Calculations on Sb replacing Mg (Sb_Mg) in magnesium aluminium oxide spinel (No. 227) with HSE yield a distance from the Sb atom to its nearest neighbour, O (charge 0) of 2.07 Å, a displacement of the Sb atom from the lattice site (charge 0) of 0.40 Å, a distance from the Sb atom to its nearest neighbour, O (charge -1) of 2.10 Å and a displacement of the Sb atom from the lattice site (charge -1) of 0.49 Å.